First-principles data

## monoclinic Hf2GeS4Se2 in Cm
r2SCAN+rVV10 results
computed band gap: 0.55 eV

## monoclinic Sn3PtS4Se2Te2 in Cm
rVV10 results
bulk modulus: 37 GPa

## NaCl-type RaSe
optB88-vdW results
computed smallest direct gap: 2.271 eV

## cubic CaNbOsGa in F-43m
hybrid DFT (HSE06) results
density: 9.691 g/cm³
mean distance to the nearest neighbour: 2.796 Å
lattice constant a: 6.458 Å
mean distance from the Ca site to its 8 nearest neighbours: 2.796 Å

## monoclinic In5Al3N8 in Cm
MACE-MPA-0 (machine-learned potential) results
remark: without LO-TO splitting
highest zone-center phonon frequency: 699 cm⁻¹

## tetragonal BaIn3Sb in I4mm
hybrid DFT (HSE06) results
volume: 32.2 Å³ per atom

## trigonal CsSrInCl6 in P312
r2SCAN+D3(BJ) results
computed smallest direct gap: 4.539 eV

## CdZn5S5Se in P3m1
MVS results
hole mass (harmonic mean over directions): 0.553 m_e